First-principles data

Calculations on an O vacancy with one H 2.4 Å away (charge 0; as H on metal; the missing O was bonded to 2 In and 1 Zn; the metals nearest to the vacant site are In at 1.9 Å, In at 2.3 Å, Zn at 2.4 Å, In at 3.2 Å and Zn at 3.3 Å) in a-InGaZnO$_4$ at a low density of 5.53 g/cm³ with r²SCAN (remark: not checked against measurements; a learned potential made the glass; this form is never the stable one in HSE06) yield an rms EPR linewidth ΔB$_{rms}$ (whole pattern, In, Ga and H hyperfine structure) of 483.6 mT, an rms width of the whole ESR spectrum from In, Ga and H hyperfine coupling with the dominant nucleus omitted of 22.8 mT and an effective fraction of the ~170-atom cell over which the spin is delocalised (participation ratio) of 0.029. Calculations on an O vacancy with one H 3.6 Å away (charge 0; as H on metal; the missing O was bonded to 1 Ga and 3 Zn; the metals nearest to the vacant site are Zn at 1.4 Å, Ga at 1.8 Å, Ga at 3.2 Å, Zn at 3.4 Å and Ga at 3.6 Å) in amorphous In-Ga-Zn-O (In:Ga:Zn = 1:3:2) with r²SCAN (remark: not checked against measurements; a learned potential made the glass; this form is never the stable one in HSE06) yield an rms EPR linewidth ΔB$_{rms}$ (whole pattern, In, Ga and H hyperfine structure) of 63.2 mT, an rms width of the whole ESR spectrum from In, Ga and H hyperfine coupling with the dominant nucleus omitted of 4.3 mT and an effective fraction of the ~170-atom cell over which the spin is delocalised (participation ratio) of 0.035. With r²SCAN, we obtain for an O vacancy holding one H (charge 0; as H on metal; the missing O was bonded to 1 In, 1 Ga and 1 Zn; nearest metals Ga at 2.0 Å, In at 2.1 Å, Zn at 2.5 Å, Zn at 3.3 Å and Zn at 3.7 Å) in amorphous In-Ga-Zn-O (In:Ga:Zn = 5:1:6) (remark: not checked against measurements; a learned potential made the glass; it may ionize in a larger cell; this form is never the stable one in HSE06) an rms EPR linewidth ΔB$_{rms}$ (whole pattern, In, Ga and H hyperfine structure) of 524.0 mT, an rms width of the whole ESR spectrum from In, Ga and H hyperfine coupling with the dominant nucleus omitted of 12.7 mT and an effective fraction of the ~160-atom cell over which the spin is delocalised (participation ratio) of 0.037. Calculations on an O vacancy holding one H (charge 0; as H on metal; the missing O was bonded to 2 In and 2 Zn; nearest metals Zn at 1.8 Å, Zn at 2.1 Å, In at 2.5 Å, In at 2.8 Å and In at 3.1 Å) in amorphous In-Zn oxide (In:Zn = 2:1) with LAK on r²SCAN geometries (remark: not checked against measurements; a learned potential made the glass; it may ionize in a larger cell; this form is never the stable one in HSE06) yield an rms EPR linewidth ΔB$_{rms}$ (whole pattern, In, Ga and H hyperfine structure) of 437.1 mT, an rms width of the whole ESR spectrum from In, Ga and H hyperfine coupling with the dominant nucleus omitted of 11.2 mT and an effective fraction of the ~170-atom cell over which the spin is delocalised (participation ratio) of 0.042. With r²SCAN, we obtain for an O vacancy with one H 3.9 Å away (charge 0; as H on metal; the missing O was bonded to 1 In and 3 Zn; the metals nearest to the vacant site are In at 1.9 Å, Zn at 1.9 Å, In at 2.4 Å, In at 2.6 Å and Zn at 3.2 Å) in amorphous oxide of In and Zn in the atomic ratio 1:2 (remark: not checked against measurements; a learned potential made the glass; it may ionize in a larger cell; this form is never the stable one in HSE06) an rms EPR linewidth ΔB$_{rms}$ (whole pattern, In, Ga and H hyperfine structure) of 184.0 mT, an rms width of the whole ESR spectrum from In, Ga and H hyperfine coupling with the dominant nucleus omitted of 7.5 mT and an effective fraction of the ~160-atom cell over which the spin is delocalised (participation ratio) of 0.076. Calculations on an O vacancy with one H 2.0 Å away (charge 0; as H on metal; the missing O was bonded to 2 Ga and 1 Zn; the metals nearest to the vacant site are Ga at 1.6 Å, Zn at 2.1 Å, Ga at 2.3 Å, Ga at 3.1 Å and Zn at 3.1 Å) in amorphous In-Ga-Zn oxide (In:Ga:Zn = 1:2:1) with HSE06 on r²SCAN geometries (remark: not checked against measurements; a learned potential made the glass; this form is never the stable one in HSE06) yield an rms EPR linewidth ΔB$_{rms}$ (whole pattern, In, Ga and H hyperfine structure) of 59.9 mT, an rms width of the whole ESR spectrum from In, Ga and H hyperfine coupling with the dominant nucleus omitted of 4.1 mT and an effective fraction of the ~170-atom cell over which the spin is delocalised (participation ratio) of 0.037. With LAK on r²SCAN geometries, we obtain for an O vacancy holding one H (charge 0; as H on metal; the missing O was bonded to 1 In and 3 Zn; nearest metals Zn at 1.9 Å, Zn at 2.2 Å, Zn at 2.2 Å, In at 2.7 Å and Zn at 3.1 Å) in amorphous In-Zn oxide (In:Zn = 1:5) (remark: not checked against measurements; a learned potential made the glass; it may ionize in a larger cell; this form is never the stable one in HSE06) an rms EPR linewidth ΔB$_{rms}$ (whole pattern, In, Ga and H hyperfine structure) of 244.7 mT, an rms width of the whole ESR spectrum from In, Ga and H hyperfine coupling with the dominant nucleus omitted of 10.5 mT and an effective fraction of the ~150-atom cell over which the spin is delocalised (participation ratio) of 0.065. With LAK on r²SCAN geometries, we obtain for an O vacancy holding one H (charge 0; as H on metal; the missing O was bonded to 1 In, 1 Ga and 1 Zn; nearest metals Ga at 1.9 Å, Zn at 2.0 Å, In at 2.1 Å, In at 3.2 Å and In at 3.2 Å) in amorphous In-Ga-Zn-O (In:Ga:Zn = 2:3:1) (remark: not checked against measurements; a learned potential made the glass; it may ionize in a larger cell; this form is never the stable one in HSE06) an rms EPR linewidth ΔB$_{rms}$ (whole pattern, In, Ga and H hyperfine structure) of 851.6 mT, an rms width of the whole ESR spectrum from In, Ga and H hyperfine coupling with the dominant nucleus omitted of 18.1 mT and an effective fraction of the ~170-atom cell over which the spin is delocalised (participation ratio) of 0.024. Calculations on an O vacancy holding one H (charge 0; as H on metal; the missing O was bonded to 2 In and 1 Ga; nearest metals Ga at 2.0 Å, In at 2.0 Å, In at 2.1 Å, In at 3.7 Å and Ga at 3.7 Å) in amorphous In-Ga oxide (In:Ga = 1:1) with HSE06 on r²SCAN geometries (remark: not checked against measurements; a learned potential made the glass; it may ionize in a larger cell; this form is never the stable one in HSE06) yield an rms EPR linewidth ΔB$_{rms}$ (whole pattern, In, Ga and H hyperfine structure) of 122.8 mT, an rms width of the whole ESR spectrum from In, Ga and H hyperfine coupling with the dominant nucleus omitted of 27.9 mT and an effective fraction of the ~180-atom cell over which the spin is delocalised (participation ratio) of 0.023. With LAK on r²SCAN geometries, we obtain for an O vacancy holding one H (charge 0; as H on metal; the missing O was bonded to 1 Ga and 3 Zn; nearest metals Ga at 2.0 Å, Zn at 2.0 Å, Zn at 2.3 Å, Zn at 2.4 Å and Ga at 3.6 Å) in amorphous Ga-Zn oxide (Ga:Zn = 1:2) (remark: not checked against measurements; a learned potential made the glass; this form is never the stable one in HSE06) an rms EPR linewidth ΔB$_{rms}$ (whole pattern, In, Ga and H hyperfine structure) of 2.0 mT, an rms width of the whole ESR spectrum from In, Ga and H hyperfine coupling with the dominant nucleus omitted of 1.5 mT and an effective fraction of the ~160-atom cell over which the spin is delocalised (participation ratio) of 0.042. Calculations on an O vacancy holding one H (charge 0; with one electron trapped on metals) in amorphous oxide of In and Zn in the atomic ratio 1:3 with r²SCAN (remark: not checked against measurements; a learned potential made the glass; such forms are almost never the stable ones; most sites may ionize in a larger cell; some sites aren't minima in HSE06) yield a SD of the complete ESR hyperfine pattern from In, Ga and H (4-site average) of 166.4 mT, a total In, Ga and H hyperfine broadening of the ESR signal (1σ), lowest of 4 sites of 16.9 mT, a second-moment width √M$_2$ of the whole EPR spectrum from In, Ga and H hyperfine couplings (highest of 4 sites) of 450.2 mT and a 1σ spread among 4 sites in the standard deviation of the whole electron spin resonance pattern due to indium, gallium and hydrogen hyperfine splittings of 193.2 mT. With r²SCAN, we obtain for an O vacancy holding one H (charge 0; as H on metal; the missing O was bonded to 2 In and 2 Zn; nearest metals In at 2.0 Å, Zn at 2.1 Å, In at 2.2 Å, Zn at 2.2 Å and Zn at 3.5 Å) in amorphous In-Ga-Zn oxide (In:Ga:Zn = 1:1:2) (remark: not checked against measurements; a learned potential made the glass; this form is never the stable one in HSE06) an rms EPR linewidth ΔB$_{rms}$ (whole pattern, In, Ga and H hyperfine structure) of 595.4 mT, an rms width of the whole ESR spectrum from In, Ga and H hyperfine coupling with the dominant nucleus omitted of 27.9 mT and an effective fraction of the ~160-atom cell over which the spin is delocalised (participation ratio) of 0.033.